{"compound": "orthorhombic ZnLaMg4", "space_group": "Pmma", "system": "neutral Mg_Zn center, vs. pure elements, 24 atoms/cell", "method": "r2SCAN+D4", "remark": "doubtful: it includes the strain energy of another functional's geometry", "formation energy E_f [eV]": 0.80}
{"compound": "Y2Au2Sn", "space_group": "P42/mnm", "system": "(101) surface, 10.7 Å film", "method": "r2SCAN", "DOS near EF (about ±0.2 eV) [states/eV per atom]": 0.567}
{"compound": "orthorhombic AlAu", "space_group": "Pnma", "system": "Tl_Al center, 6.25% Tl substitution", "method": "vdW-DF3-opt1", "DOS near EF (about ±0.4 eV) [states/eV per atom]": 0.253}
{"compound": "monoclinic In6Pd6Ca", "space_group": "C2/m", "system": "neutral Ca_In center (6-fold site), simulation box of 26 atoms", "method": "r2SCAN", "DOS near EF (about ±0.4 eV) [states/eV per atom]": 0.445}
{"compound": "SnNiTiS3", "system": "Bi_Sn center in a sheet, site fraction 1/6", "method": "HSE06", "DOS near EF (about ±0.4 eV) [states/eV per atom]": 0.124}
{"compound": "tetragonal Bi2CuTi4", "space_group": "I4/mcm", "system": "(101) surface plane, film 10.9 angstroms in thickness", "method": "r2SCAN+SOC", "DOS near EF (about ±0.2 eV) [states/eV per atom]": 1.209}
{"compound": "Hf3TiTe8", "system": "Bi substituting for Te (next to 3 Hf) in a sheet, 1 in 24", "method": "HSE06", "work function Φ [eV]": 5.03}
{"compound": "orthorhombic La4GeTe3", "space_group": "Cmmm", "method": "rMS-RPBEl", "DOS near EF (about ±0.4 eV) [states/eV per atom]": 0.450}
{"compound": "η-Cr3Nb3C", "method": "PBEsol", "heat of formation [eV per atom]": -0.23}
{"compound": "rhombohedral Cs2BrClF12", "space_group": "R-3", "method": "r2SCAN", "remark": "doubtful", "me* [m_0]": 7.22}
{"compound": "tetragonal AgNiCo2", "space_group": "P4/mmm", "system": "Fe_Ni center, site fraction 1/8", "method": "PBEsol", "substitutional energy [eV]": -0.04}
{"compound": "orthorhombic As2S3 (arsenic trisulfide)", "space_group": "Pnma", "system": "Ge_As center (5-fold site), 6.25% Ge substitution", "method": "r2SCAN+D3(BJ)-ATM", "net spin magnetic moment per cell [Bohr magnetons]": 1, "largest single-site spin moment (m_max) [Bohr magnetons]": 0.186}
{"compound": "SnTaNbO6", "space_group": "Cm", "method": "HSE06", "cell volume per atom [Å^3/atom]": 15.1}
{"compound": "rhombohedral AlFeMnMoV", "space_group": "R3m", "system": "In_Al center, site fraction 1/7", "method": "r2SCAN", "substitutional energy [eV]": 1.97}
{"compound": "YMnPdSi2", "space_group": "I-4m2", "system": "(100) surface, 4.0 Å film", "method": "HSE06", "DOS near EF (about ±0.2 eV) [states/eV per atom]": 0.275, "largest single-site spin moment (m_max) [Bohr magnetons]": 4.266}
{"compound": "rhombohedral NbSe2H", "space_group": "R3m", "method": "optB88-vdW", "cell volume per atom [Å^3/atom]": 17.4}
{"compound": "orthorhombic Zn5Rh5Sr2", "space_group": "Pmmm", "system": "neutral V_Rh center (next to 3 Rh and 5 Zn), vs. pure elements, 24 atoms/cell", "method": "optB88-vdW", "remark": "doubtful: it includes the strain energy of another functional's geometry", "formation energy E_f [eV]": 1.18}
{"compound": "trigonal CuLa2Ba", "space_group": "P-3m1", "method": "r2SCAN", "DOS near EF (about ±0.4 eV) [states/eV per atom]": 1.664}
{"compound": "rhombohedral Ni3Fe4", "space_group": "R3m", "method": "EAM (force field)", "cell volume per atom [Å^3/atom]": 11.0}
{"compound": "tetragonal TlNaO2", "space_group": "I41/amd", "system": "(101) surface plane, film 4.3 angstroms in thickness", "method": "OFR2", "electron affinity χ [eV]": 2.98}
{"compound": "NbWMoSe6", "space_group": "Cm", "system": "sheet, 2 layers", "method": "r2SCAN+D3(BJ)", "cleavage energy Ecl [J/m²]": 0.52}
{"compound": "tetragonal V8O", "space_group": "P42/mnm", "method": "PBEsol", "C33 [GPa]": 348.1, "C44 [GPa]": 59.85, "isotropic Poisson ratio (VRH)": 0.345, "polycrystalline longitudinal sound velocity [km s⁻¹]": 6.988, "aggregate shear-wave velocity VS [km s⁻¹]": 3.400, "Debye temperature from elastic constants [K]": 495.1}
{"compound": "monoclinic CuAgGeSe3", "space_group": "Cc", "system": "(010) surface plane, film 6.0 angstroms in thickness", "method": "r2SCAN", "average nearest-neighbor distance [Å]": 2.392, "extent of the slab's atomic coordinates along the surface normal [Å]": 4.771, "shortest nearest-neighbor distance [Å]": 2.323}
{"compound": "Mo3Se4", "space_group": "R-3", "system": "Ag substituting for Mo, 1 in 12", "method": "HSE06", "substitutional energy [eV]": 1.85}